When Al replacing Mo at the coincidence heterointerface of the tetragonal polymorph of MoSi2, (110) face, and the N-terminated (0001) face of WC-prototype TaN (area per solute 0.71 nm², supercell with 4:9 surface cells, rotation angle 0.1°, in-plane strains in TaN of 2.8% and 2.5%) is calculated with PBEsol (remark: not checked against measurements; an idealized interface, with no sites tried inside the TaN; a lower, rearranged form isn't counted), the minimum segregation energy over all sites, relative to a substitutional site in bulk MoSi2 (negative if bound) is -3.79 eV.

When H3O⁺-mediated Al–N bond hydrolysis in Al(OH)2(H2O)–NHAl(OH)2(H2O) (AlN cluster model) in aqueous solution (1 M etchant, +3 explicit H2O, hydrolytic cleavage) is calculated with ωB97M-V/C-PCM//B3LYP-D4 (remark: this method missed its lab check; includes the metal's uptake of water; the metal may hold too few waters; forms with a further bridge, which can be much lower, were left out), the Gibbs energy ΔG of the post-reactive complex relative to the reactants at infinite separation (25 °C) is -107.0 kJ mol⁻¹.

We ran ωB97M-V//ωB97X-D3(BJ) on the initial complex formed between Ta(CH3)Cl2F2 and HF in the gas phase before protolytic cleavage to TaCl2F3 and CH4 (in the singlet electronic state) (remark: not checked against measurements) and found that its enthalpy relative to the separated reactants at 298 K is -20.6 kJ mol⁻¹.

We ran HSE06 on r²SCAN geometries on an In atom (bonded to 6 O at 2.03 to 2.30 Å) in amorphous indium zinc oxide with an atomic In:Zn ratio of 1:3 (undefected host, quenched structure no. 7) (remark: such values missed their lab check, which had only other elements; a learned potential made the glass) and found that its nuclear quadrupole interaction constant C_Q(¹¹⁵In) is 214 MHz.

When an In atom (bonded to 4 O; to 5 O without the defect; 3.96 Å from the defect) at interstitial H (charge +1; as a hydroxyl; nearest metals In at 2.6 Å, In at 2.6 Å, Zn at 2.7 Å, In at 2.8 Å and In at 3.3 Å) in amorphous multicomponent oxide with In, Ga and Zn cations in a mole ratio of 10:1:1 is calculated with r²SCAN (remark: not checked against measurements; a learned potential made the glass; without the cell's charged background, about 0.2 eV higher per unit of positive charge; with the core hole its sign may differ), the initial-state In 1s core-level shift (CLS) from the mean In binding energy in the defect-free film is 0.31 eV and the initial-state In 1s core-level binding energy shift relative to the same atom in the defect-free structure is 0.33 eV.

We ran HSE06 on r²SCAN geometries on an O atom (bonded to 3 Ga; 2.56 Å from the defect) at an O vacancy holding one H (charge +1; as H on metal; the missing O was bonded to 2 Ga and 1 Zn; nearest metals Zn at 1.6 Å, Ga at 1.7 Å, Ga at 3.1 Å, Ga at 3.1 Å and Ga at 3.3 Å) in amorphous In-Ga-Zn oxide (In:Ga:Zn = 1:4:1) (remark: such values missed their lab check; a learned potential made the glass) and found that its ¹⁷O quadrupolar coupling constant C_Q is 5.66 MHz.

When substitutional silver on an ruthenium site in a-Ru50Zr50 (mean of the per-site values) is calculated with r²SCAN (remark: this method missed its lab check; a learned potential made the glass; sites were chosen for an easy hop of the host's atom), the activation energy of the vacancy hop relative to that of Ru itself (difference in barriers minus vacancy binding) is -0.29 eV.

When the tungsten–strontium complex (WHf–SrHf) in ZrHfO4 (space group Pc, No. 7) (polar orthorhombic phase, Hf and Zr in alternate (001) planes, charge -2, spin 1, about C1 symmetry, nucleus: W with 7 O at 2.00 to 2.20 Å, part of the defect and with the most spin) is calculated with PBEsol on HSE06 geometries (remark: transition-metal guests' couplings missed their lab check; the orbital term is left out, and may be large; the isotropic part lacks core polarization), the axial part b of the tungsten-183 hyperfine interaction (A∥ = a_iso + 2b) is 7.94 MHz.